| crystal | case | theory | remark | result |
|---|---|---|---|---|
| dissociation of adsorbed CH3CH2CH2 into adsorbed CH3CHCH2 and H on Mo/Si-terminated tetragonal MoSi2(110) | - | harmonic transition-state theory on rev-vdW-DF2 | this method missed its lab check on barriers | log10 of the forward rate constant in s⁻¹ at 200 °C 4.7; log10 of the forward rate constant in s⁻¹ at 300 °C 6.4; log10 of the forward rate constant in s⁻¹ at 400 °C 7.5; common logarithm of the rate constant of the back reaction in s⁻¹ per site, at 300 °C and unit coverages 4.3 |
| surface reaction cyclo[CH2CH2CH2CHCH2CH2CHCH](ads) → cod(ads) + H(ads) on Rh(100) | cod: 1,5-cyclooctadiene | harmonic transition-state theory on RPBE//rev-vdW-DF2 | - | log10 of the forward rate constant in s⁻¹ at 200 °C 9.2; log10 of the forward rate constant in s⁻¹ at 300 °C 9.9; log10 of the forward rate constant in s⁻¹ at 400 °C 10.5; common logarithm of the rate constant of the back reaction in s⁻¹ per site, at 300 °C and unit coverages 6.3 |
| I loss from SiH2I2* to give SiH2I* and I* on the Si-terminated (10-12) facet of TaSi2 already carrying 9.2 Cl adatoms per nm² | periodic surface cell of 1.53 square nanometres | harmonic transition-state theory on r2SCAN+rVV10//rev-vdW-DF2 | the same calculation in rev-vdW-DF2 missed its lab check on clean surfaces' barriers; the surface itself rearranges; the layer rearranges into a lower form than its reference; it may split as it lands; the layer has a lower arrangement that the search missed; the barrier may be too high, as the path starts above the reactants' lowest state; counts from the reactant's rearranged layer; the top may be too high, as its layer is in a higher form than the reactant's; may include a further rebuilding of the surface; the layer is metastable; DFT didn't follow the whole path | log10 of the forward rate constant in s⁻¹ at 200 °C -16.6; log10 of the forward rate constant in s⁻¹ at 300 °C -11.7; log10 of the forward rate constant in s⁻¹ at 400 °C -8.2 |
| reaction Mo(CH2CHCH2)Cp(CO)2* + H* → MoCp(CO)2* + CH3CHCH2* on Mo(321) precovered with 10.8 H per nm² | periodic surface cell of 1.67 square nanometres | harmonic transition-state theory on RPBE//rev-vdW-DF2 | an adsorbate's ring lies on the surface, and has nearly left its metal; the barrier may be too low, as DFT didn't follow the whole path; may be too fast, as any rise to the separated fragments isn't counted | log10(kf/s⁻¹) at 200 °C, per site at unit coverages 13.0; log10(kf/s⁻¹) at 300 °C, per site at unit coverages 13.1; log10(kf/s⁻¹) at 400 °C, per site at unit coverages 13.1 |
| the reaction Hf(MeCp)2(CH3)* → Hf(MeCp)2* + CH3* on Si-terminated HfSi(210) (axes b < c < a) | - | harmonic transition-state theory on optB88-vdW//rev-vdW-DF2 | the same calculation in rev-vdW-DF2 missed its lab check on barriers | log10 of the forward rate constant in s⁻¹ at 200 °C 1.9; log10 of the forward rate constant in s⁻¹ at 300 °C 3.7; log10 of the forward rate constant in s⁻¹ at 400 °C 5.0; common logarithm of the rate constant of the back reaction in s⁻¹ per site, at 300 °C and unit coverages 11.2 |
| reaction Hf(cyclo[CCHCHCHCH])Cp(NH)* → Hf(cyclo[CCHCHCHCH])(Cp)* + NH* on Hf/N-terminated HfN(100) | - | harmonic transition-state theory on r2SCAN+rVV10//rev-vdW-DF2 | the same calculation in rev-vdW-DF2 missed its lab check on barriers | log10 of the forward rate constant in s⁻¹ at 200 °C -12.5; log10 of the forward rate constant in s⁻¹ at 300 °C -8.2; log10 of the forward rate constant in s⁻¹ at 400 °C -5.2; common logarithm of the rate constant of the back reaction in s⁻¹ per site, at 300 °C and unit coverages 6.9 |
| reaction Ru(C2H5)Cp(CO)2* → Ru(C2H5)(CO)2* + (Cp)* on Ru(10-15) precovered with 1.8 (Cp) per nm² | periodic surface cell of 1.69 square nanometres | harmonic transition-state theory on RPBE//rev-vdW-DF2 | the barrier may be far too high, as the path may not begin at the reactant's lowest pose; DFT didn't follow the whole path; may be too fast, as any rise to the separated fragments isn't counted | log10 of the forward rate constant in s⁻¹ at 200 °C -9.9; log10 of the forward rate constant in s⁻¹ at 300 °C -6.2; log10 of the forward rate constant in s⁻¹ at 400 °C -3.6; common logarithm of the reaction probability per surface collision from the gas phase at 300 °C, layer blocking not included -20.6 |
| SiCl4(ads) → SiCl3(ads) + Cl(ads) on iPr-dad-precovered (0.6 nm⁻²) Co/Si-terminated CoSi(100) | 1.56 nm² cell, iPr-dad: 1,4-diisopropyl-1,4-diazabutadiene | harmonic transition-state theory on RPBE//rev-vdW-DF2 | DFT didn't follow the whole path; may be too fast, as any rise to the separated fragments isn't counted; the reactant is unbound in this method, so this means little | log10 of the forward rate constant in s⁻¹ at 200 °C 6.8; log10 of the forward rate constant in s⁻¹ at 300 °C 7.8; log10 of the forward rate constant in s⁻¹ at 400 °C 8.5 |